Compound; Space group; Case; Functional; Remark; Result
a-SiO2 with a surface OH coverage of 4.1 per nm²; -; reaction OH* + MeSO3H → O3SMe* + H2O (MeSO3H = methanesulfonic acid), 1.45 nm² cell, gas at 10 Pa; transition-state theory on ωB97M-V//r2SCAN+rVV10; "r2SCAN+rVV10 missed its lab check on sticking probabilities; one patch of a glass that a learned potential made; the slab has a lower form"; "Arrhenius activation energy at 250 °C, relative to the adsorbed state 0.65 eV; lg(k/s⁻¹) for the reaction starting from the adsorbed state, 250 °C 4.7; log10 of the rate constant of the reverse reaction in s⁻¹ at 250 °C 7.8; base-10 logarithm of the reactive sticking coefficient, 250 °C -2.2"
bare Mo(110); -; reaction EtSH → C2H5S* + H* (EtSH = ethanethiol), 1.12 nm² cell; optB88-vdW//r2SCAN+rVV10; not checked against measurements; ΔE_r for forming the adsorbed products from the non-interacting reactants -3.27 eV
InF3(01-12) facet; -; reaction In* + 3 F* + 2 Hhfac(g) → In vacancy + InF(hfac)2(g) + 2 HF(g) at a top In atom (originally bonded to 6 F), 1.17 nm² cell; rev-vdW-DF2//r2SCAN+rVV10; r2SCAN+rVV10 missed its lab check on which materials etch; overall reaction energy per removed atom 3.25 eV
clean Cu(111) surface; -; "reaction C2H3O2* → CH3* + CO2 at a full inhibitor layer of acetic acid (bound by AcOH → C2H3O2* + ½ H2; 6.7 per nm²), 1.48 nm² cell"; transition-state theory on r2SCAN+rVV10; "this method missed its lab check on layers' densities and losses; a surface atom is also pulled from its site; faster ways of decomposing weren't searched; with estimated vibrations"; "log10 of the net turnover frequency in s⁻¹ at 150 °C, neglecting competing reactions -18.3; log10 of the net turnover frequency in s⁻¹ at 250 °C, neglecting competing reactions -12.3; log10 of the net turnover frequency in s⁻¹ at 350 °C, neglecting competing reactions -8.2; log10 of the net turnover frequency in s⁻¹ at 450 °C, neglecting competing reactions -5.2"
gas-phase reaction AlMe2(NEtMe) → AlMe(NEtMe) + Me; -; -; PBE0-D3(BJ); -; "Al-C bond length to the leaving ligand in the reactant 1.956 angstrom; Σ(Wiberg-Mayer bond orders) to the leaving ligand 0.83; compliance-based force constant of the bond that breaks 228 N/m; Bader charge of the leaving ligand in the reactant -0.76 e; bond snapping energy (electronic, unrelaxed fragments) 388 kJ mol⁻¹"
monoclinic IGZO (InGaZnO4); P2/m; Ag at the Ga position (Ag_Ga), Ga and Zn ordered in rows, charge +1, spin 1/2, about Cs symmetry, nucleus: O with 2 Zn at 1.99 to 2.00 Å, 1 Ga at 2.14 Å and 1 Ag at 2.25 Å, with the most spin; r2SCAN on HSE06 geometries; in a test radical the isotropic part was over 25% off the all-electron value; "isotropic part of the ¹⁷O hyperfine tensor -69.4 MHz; ¹⁷O dipolar hyperfine coupling T (A∥ = a_iso + 2T) -76.5 MHz"
clean Ru(0001) surface; -; "surface Ru atom (bonded to 9 Ru, and to 2 C of the adsorbate; 0.1 Å above the adsorbate-free surface's top heavy atom) beside the adsorbed product of the step Cu(acac)2 → Cu(acac)* + acac*, coverage 0.99 per nm²"; r2SCAN ΔSCF on r2SCAN+rVV10 geometries; "its lab check passed, but had no case like this; the product may have lower forms"; "Ru 3d5/2 core-level binding energy (CLBE, Fermi-level reference, aligned to one measured peak) 279.70 eV; Ru 3d5/2 BE shift from the substrate signal -0.29 eV; initial-state Ru 3d5/2 chemical shift referenced to the substrate signal -0.30 eV; final-state (screening) contribution to the Ru 3d5/2 binding energy shift from the substrate line 0.01 eV"
AlH(CH3)2Br + TaBr4 → Al(CH3)2Br + TaHBr4 reaction with all species adsorbed on Al-terminated Al3Ta(110); -; -; optB88-vdW//rev-vdW-DF2; this method puts whole depositions too far uphill; reaction energy with each species adsorbed separately 0.16 eV